We ran HSE on the complex formed by S replacing N and an Al monovacancy (S_{N}–V_{Al}) in AlN (charge 0, spin 1, about Cs symmetry, nucleus: Al with 4 N at 1.87 to 1.89 Å, 1.88 Å from the atom with the most spin, mean of 2 alike) (remark: the isotropic part lacks core polarization) and found that its aluminum-27 A-tensor principal value closest to zero is -12.8 MHz, its principal ²⁷Al hyperfine coupling of second-largest magnitude is -14.6 MHz and its largest-magnitude principal component of A(²⁷Al) is -15.0 MHz.